{"formula": "cobalt metal", "sg": "#194", "case": "bound vacancy–nitrogen pair, ferromagnetic, N next to 5 Co, including the vacancy's formation, N taken from NH3 with release of H2", "xc": "PBEsol on rescaled RPBE geometries", "remark": "not checked against measurements", "heat of solution without zero-point correction [eV]": 2.94, "ZPE-corrected solution energy (ZPE from RPBE) [eV]": 2.53}
{"formula": "amorphous hydrogenated silicon carbide (a-SiC:H) containing 42 at.% hydrogen (Si40C44H60 model)", "case": "reaction Si-H + H2 → Si-H + H2 of one molecule with one Si-H bond, mean over 3 typical bonds", "xc": "r2SCAN+rVV10", "remark": "barely checked against measurements; the glass is a bond-switching model; probably about 0.2 eV too low, to judge by coupled cluster on molecules", "transition-state energy relative to the gas-phase molecule and pristine glass [eV]": 2.68, "barrier to reaction from the molecule's energetically most favourable state beside the bond [eV]": 2.53}
{"formula": "amorphous HfO2 with 6.7×10¹⁴ OH/cm²", "case": "reaction AlMe2(OiPr) → AlMe(OiPr)* + Me* (AlMe2(OiPr) = isopropoxodimethylaluminium), 1.19 nm² cell", "xc": "ωB97M-V//r2SCAN+rVV10", "remark": "not checked against measurements; one patch of a glass that a learned potential made", "E(adsorbed products) − E(separated reactants) [eV]": -2.37}
{"formula": "gas-phase dissociative ionization e⁻ + Zr(NMe2)(OH)3 → Zr(OH)3 + NMe2⁺ + 2 e⁻", "xc": "ωB97M-V//ωB97X-D3(BJ)", "remark": "not checked against measurements; a ground state's spin is unsure; the ion is taken intact, though it has a lower isomer", "0 K thermochemical threshold energy [eV]": 12.47}
{"formula": "organosilicate glass (SiCOH) with one methyl group to each Si (modelled as Si22C22O33H66)", "case": "reaction Si-O + HF → Si-F + H-O of one molecule with one Si-O bond, at one 1.64 Å bond picked for a low transition state, with the attacked Si bonded to 2 O and 2 C, and the leaving O to 2 Si at an angle of 137° to the bond", "xc": "PBE0-D3(BJ) on r2SCAN+rVV10 geometries", "remark": "the same calculation in r2SCAN+rVV10 missed its lab check on reaction energies; the glass is a bond-switching model", "product-state energy with the free molecule plus empty glass as the zero of energy (negative = more stable) [eV]": -0.18}
{"formula": "fluorinated α-Al2O3 (0001) surface with an F coverage of 10.2 nm⁻²", "case": "ligand transfer F* + HCl → Cl* + HF, which hands Cl to a top Al atom (originally bonded to 2 O and 2 F), 1.37 nm² cell", "xc": "HSE06-D3(BJ)//r2SCAN+rVV10", "remark": "not checked against measurements; the starting site has a lower form", "ΔE_ads before reaction (negative if bound) [eV]": -0.39, "ΔE_rxn (separated reactants → separated products) [eV]": 0.08, "E(adsorbed products) − E(separated reactants) [eV]": -0.05, "energy of the desorbed gaseous product relative to its adsorbed state [eV]": 0.14}
{"formula": "shorted metal/AlN/metal structure ((0001)-oriented wurtzite film, Hf(0001) electrodes)", "case": "8 cation planes thick, hcp Hf strained to fit the film, single domain, at the interface that the polarization points away from", "xc": "r2SCAN+rVV10", "remark": "not checked against measurements; an interface reacted", "interfacial separation (outermost film cations to first electrode plane) [Å]": 2.22, "vertical buckling in the electrode's terminating layer at the interface [Å]": 0.00, "electrode Bader charge (half nearest the interface) [e/nm²]": 27.17, "mean Bader charge on the outermost nitrogen atoms of the film [e]": -1.85, "z(outermost N) − z(outermost cations) in the film (z pointing outward) [Å]": 3.55}
{"formula": "interstitial H in amorphous In-Ga-Zn oxide (In:Ga:Zn = 5:1:6)", "case": "charge -1, with H bonded to Zn at 1.66 Å, Zn at 1.79 Å, and 2.59 Å from the nearest O", "xc": "r2SCAN meta-GGA", "remark": "a learned potential made the glass; this method's wavenumbers just missed their lab check", "largest harmonic wavenumber of the hydrogen vibrations [cm⁻¹]": 1462, "Bader atomic charge of H [e]": -0.44}
{"formula": "one oxygen atom introduced into the amorphous TiN structure", "case": "in one cell, at the most stable site, with nearby atoms Ti 1.95, Ti 1.99, Ti 2.02, Ti 2.05 Å away, without zero-point energy", "xc": "PBEsol on rescaled r2SCAN geometries", "remark": "not checked against measurements; a learned potential made the glass", "solution energy per atom at the most stable site relative to triplet O2 gas [eV]": -4.57}
{"formula": "α-cristobalite SiO2(101) with 4.9 single silanols per nm²", "case": "reaction O-HfCl3* + MeOH → O-HfCl2(OMe)* + HCl (co-reactant's ligand exchange; following O-H* + HfCl4 → O-HfCl3* + HCl; the grafted Hf is bonded to one O and one OH of the surface), 1.63 nm² cell", "xc": "transition-state theory on RPBE//r2SCAN+rVV10", "remark": "r2SCAN+rVV10 missed its lab check on barriers; the products lie above the transition state", "log10 of the reaction rate per free site in s⁻¹ from the gas at 1 Torr and 200 °C": -3.5, "log10 of the reaction rate per free site in s⁻¹ from the gas at 1 Torr and 300 °C": -2.8, "log10 of the reaction rate per free site in s⁻¹ from the gas at 1 Torr and 400 °C": -2.2, "base-10 logarithm of the rate constant (s⁻¹) at 100 °C, with the adsorbed state as the initial state": 2.1, "base-10 logarithm of the rate constant (s⁻¹) at 200 °C, with the adsorbed state as the initial state": 4.3, "base-10 logarithm of the rate constant (s⁻¹) at 300 °C, with the adsorbed state as the initial state": 5.8}
{"formula": "gas-phase ion-pair formation e⁻ + Si(nPr)F3 → SiF3⁻ + nPr⁺ (rearranged) + e⁻", "xc": "PBE0-D3(BJ)//ωB97X-D3(BJ)", "remark": "not checked against measurements", "0 K thermochemical threshold energy [eV]": 8.95}
{"formula": "dissociation of adsorbed BH2Cl into adsorbed BH2 and Cl on W(110)", "xc": "rev-vdW-DF2", "remark": "this method missed its lab check", "intrinsic activation energy of the surface step, from the adsorbed reactant [eV]": 0.18, "energy of the activated complex relative to the reactant in the gas phase [eV]": -2.69}
{"formula": "Ag in place of one Si atom 3.5 Å below the Ni-terminated δ-Ni2Si(100) surface", "case": "axes b < a < c", "xc": "BEEF-vdW on rescaled rev-vdW-DF2 geometries", "remark": "the same calculation in rev-vdW-DF2 missed its lab check on pure metals; the clean slab may be magnetic", "substitution energy of Ag for Si relative to bulk Ag and bulk Si [eV]": 2.79}
{"formula": "bare Ru(0001)", "case": "(cyclopentadienyl)tris(dimethylamido)hafnium adsorbed on a full inhibitor layer of diethyl sulfide (bound by Et2S → C2H5S* + C2H5*; 2.5 per nm²), less one molecule per cell,, 1.57 nm² cell, gas at 10 Pa", "xc": "transition-state theory on optB88-vdW//r2SCAN+rVV10", "remark": "not checked against measurements; with estimated vibrations", "log₁₀ of the equilibrium fractional surface coverage of the undissociated molecule at 250 °C, reactions excluded": -2.9}
{"formula": "bixbyite indium sesquioxide", "sg": "#206", "case": "Na_i diffusion, path: the lowest for long-range travel, charge +1", "xc": "r2SCAN meta-GGA", "remark": "a rival form or path lies close; not checked against measurements", "volume of migration, defined as +∂E_m/∂p [Å³]": 5.6, "rate of change of the diffusion barrier with equibiaxial tensile strain in the (001) plane, lowest value over orientations [meV/%]": -90, "dE_m/dε for in-plane biaxial strain, (001) plane (ε > 0 in tension, max. over orientations) [meV/%]": -13, "(∂E_m/∂ε)_min over orientations, uniaxial stress along [110], tension positive [meV/%]": -91, "maximum strain derivative of the migration barrier over orientations, uniaxial stress along [110] (tensile strain positive) [meV/%]": 43}
{"formula": "YRu4Sn6", "sg": "I-42m", "case": "r2SCAN structure", "xc": "LAK", "Fermi velocity averaged over the Fermi surface [×10⁵ m/s]": 1.67}